First-principles data

Y12PdBi6Se5 in C2/m
functional: RPBE
N adsorption energy (RPBE): -0.78 eV

La2SeS2 in Pnma, (100) surface
functional: RPBE
N adsorption energy (RPBE): 1.98 eV

Pa4Re7Ge6 in Im-3m, (111) surface
functional: RPBE
N adsorption energy (RPBE): -1.38 eV

Ac2NF in R-3m, (0001) surface
functional: RPBE
N adsorption energy (RPBE): -1.33 eV